Computed values

Mg<sub>2</sub>BaSb<sub>2</sub> (P-3m1) (at a pressure of 4.5 GPa) was studied in AM05, where its hole mass (harmonic mean over directions) equals 0.231 m_e.

Within DFT-r2SCAN, SnSiO4 (I-4) (-3.6% uniaxial strain along [001], other dimensions held) (remark: doubtful) is found to have a hole mass (harmonic mean over directions) of 4.021 m_e.

Within DFT-r2SCAN, zinc-blende ZnS (F-43m) (+1.5% biaxial strain in the (001) plane) is found to have a hole mass (harmonic mean over directions) of 0.397 m_e, an energy relative to the unstrained cell of 2.354 meV/atom and a mean in-plane stress, positive in tension of 1.296 GPa. As measured, unstrained ZnS (zincblende, F-43m) has a hole mass of 0.59 m_e (300 K).

Within DFT-PBE, BeCdSSe (P3m1) is found to have a hole mass (harmonic mean over directions) of 0.472 m_e.

LiI (lithium iodide) (Fm-3m) was studied in PBE+D3, where its hole mass (harmonic mean over directions) equals 0.796 m_e.

Within DFT-PBEsol, ScTlSe<sub>2</sub> (I4/mcm) is found to have a hole mass (harmonic mean over directions) of 0.621 m_e.

Al<sub>3</sub>P<sub>2</sub>Sb (I-4m2) (ε<sub>biax</sub> = +0.8% in the (001) plane) was studied in DFT-PBEsol (remark: doubtful), where its hole mass (harmonic mean over directions) equals 0.271 m_e.

InAlP2 (P3m1) (+1.6% biaxial strain in the (0001) plane, other dimensions held) was studied in PBE+SOC, where its hole mass (harmonic mean over directions) equals 0.328 m_e.